Calculated properties

formula & symmetry & case & functional & remark & result \\
\hline
short-circuited Pt/BaTiO3/Pt heterostructure (tetragonal P4mm film, all layers (001)-oriented) & - & abrupt interfaces, fcc Pt metal strained to match a single-domain, TiO2-terminated film of 17 cation planes, biaxial film strain -1% & spin-polarized r2SCAN+rVV10 on geometries relaxed without spin & the same calculation in r2SCAN+rVV10 missed its lab check; sensitive to the k-mesh; carriers spilled into the film in r2SCAN+rVV10, so barriers and fields reflect a pinned band edge, not the interface; includes any change in the interface's bonding & electron barrier change ΔΦn upon polarization switching (away from the electrode minus toward it) 0.77 eV \\
rhombohedral ZnInGaO4 (indium gallium zinc oxide) & R3m & phosphorus on the zinc site, ordered model, q = +3, n_def = 1×10²⁰ cm⁻³, without phonon-carrier scattering & r2SCAN + T-matrix and Boltzmann transport & this method missed its lab check on dopants that give free carriers; the real, disordered material conducts heat much less well & average phonon-defect scattering rate at 0.5 THz due to the mass difference only 0.0014 ns⁻¹; average phonon-defect scattering rate at 1 THz due to the mass difference only 0.023 ns⁻¹; average phonon-defect scattering rate at 1.5 THz due to the mass difference only 0.12 ns⁻¹; average phonon-defect scattering rate at 2 THz due to the mass difference only 0.45 ns⁻¹; average phonon-defect scattering rate at 3 THz due to the mass difference only 5.5 ns⁻¹; average phonon-defect scattering rate at 4 THz due to the mass difference only 16 ns⁻¹ \\
gas-phase reaction GaCl2(Me-amd) → GaCl2 + Me-amd & - & Me-amd: N,N'-dimethylacetamidinato & PBE0-D3(BJ) & - & d_min(Ga-N) to the leaving ligand in the reactant 1.962 Å; largest Ga-N separation between the centre and the leaving ligand in the reactant 1.965 Å; total Wiberg-Mayer bond order to the leaving ligand 1.08; Bader charge of the leaving ligand in the reactant -0.47 e; vertical electronic dissociation energy (unrelaxed fragments) 434 kJ/mol \\
a-Ta2O5 with an OH site density of 4.7 sites/nm² & - & reaction [C2H5O]* + Ru(tmm)(CO)3 → [C2H5O]Ru(tmm)(CO)2* + CO (Ru(tmm)(CO)3 = tricarbonyl(trimethylenemethane)ruthenium) at a full inhibitor layer of ethanol (bound by EtOH + OH* → C2H5O* + H2O; 4.7 per nm²), 1.27 nm² surface unit cell, gas-phase pressure of 10 Pa & transition-state theory on HSE06-D3(BJ)//r2SCAN+rVV10 & not checked against measurements; from a constrained structure, not a true saddle; one patch of a glass that a learned potential made; the slab has a lower form; the true top may be higher; with estimated vibrations & kB T² d ln k/dT for the reaction from the adsorbed state at 250 °C 2.23 eV; log10 of the forward rate constant from the adsorbed state (s⁻¹) at 250 °C -8.7; lg of the reactive collision probability at the surface at 250 °C -22.1 \\
antiparallel ZrSe2 homobilayer switching from AbC AcB to AbC BaC stacking by interlayer sliding & - & layers pressed together at 2 GPa, registry given from bottom to top, anions as capital letters & rev-vdW-DF2 & not checked against measurements; sensitive to the choice of valence shells & shear DW energy (FK model) 0.852 eV/nm; Frenkel-Kontorova tensile soliton energy 1.337 eV/nm; tensile DW width (FK model) 4.94 nm \\
single adatom of Ru on Mo(110) with one quarter of its top-layer sites taken by In & - & - & transition-state theory on r2SCAN+rVV10 & not checked against measurements; the added element's arrangement is assumed; the prefactor is assumed, and may be tenfold off & adatom-surface atom exchange rate per path at 25 °C 9e-21 s⁻¹; adatom-surface atom exchange rate per path at 100 °C 2.8e-14 s⁻¹; adatom-surface atom exchange rate per path at 250 °C 6.9e-07 s⁻¹; adatom-surface atom exchange rate per path at 400 °C 0.0086 s⁻¹ \\
tetragonal CsCu4S3 & P4/mmm & r²SCAN geometry & r2SCAN + spin-orbit coupling + Boltzmann transport with a constant mean free path & not checked against measurements & transverse orbital magnetoresistance Δρ/ρ at Bλ = 100 T nm (averaged over three axes) 1.1 %; transverse orbital magnetoresistance Δρ/ρ at Bλ = 1000 T nm (averaged over three axes) 42 %; orbital Δρ∥/ρ0 averaged over three axes at Bℓ = 100 T·nm 0.27 %; orbital Δρ∥/ρ0 averaged over three axes at Bℓ = 1000 T·nm 6.0 % \\
amorphous In-Ga-Zn oxide (In:Ga:Zn = 5:1:6) & - & O atom (neighbours Zn at 1.94 Å (which has 4 O), Zn at 2.01 Å (5 O), Zn at 2.04 Å (4 O), In at 2.05 Å (4 O)), defect-free, quenched sample 4, 1 eV broadening, energy scale calibrated to ZnO's measured peak & LAK with a full core hole on r2SCAN geometries & such values missed their lab check; a learned potential made the glass & leading-edge position of the O K-edge XAS at σ_abs = 0.25 Mb 531.70 eV; O K-edge XAS centroid (528–548 eV) 538.63 eV; energy of the 1st of 3 peaks in the oxygen K-edge X-ray absorption spectrum 535.2 eV; O K-edge XAS peak position (peak 2 of 3) 540.5 eV; oxygen K-edge NEXAFS peak position (3rd peak out of 3) 547.1 eV \\
fcc Cu(111) / 1 atomic plane of bcc Mo(110) / fcc Cu(111) junction & - & written from the bottom layer up, lattice-matched with 10:8:10 surface cells, strains up to 1.1%, close-packed rows misoriented by 6° at the lower interface and 6° at the upper, upper lead in the same crystal orientation as the lower & DFT-r2SCAN & an idealized interface & interface distance d_int between Mo and the bottom Cu 2.24 Å; minimum Cu-Mo distance between the bottom Cu layer and the Mo layer 2.63 Å \\
reaction CF3CH2I(g) + e⁻ → CF3CHI⁺(g) + H(g) + 2e⁻ & - & parent molecule: 1,1,1-trifluoro-2-iodoethane & ωB97M-V//ωB97X-D3(BJ) & - & 0 K thermochemical limit for the reaction 13.15 eV \\
gas-phase ion-pair formation e⁻ + Rh(acac)(cod) → Rh(cod)⁺ + acac⁻ + e⁻ & - & acac: acetylacetonato, cod: 1,5-cyclooctadiene & r2SCAN-D4//ωB97X-D3(BJ) & not checked against measurements & 0 K thermochemical limit for the reaction 7.62 eV \\
SiMe3(NMe2) adsorbed on bare TiN(100) & - & molecularly adsorbed at 0.86 per nm² & rev-vdW-DF2 & - & shortest N-Ti bond length between adsorbate and surface 2.56 Å \\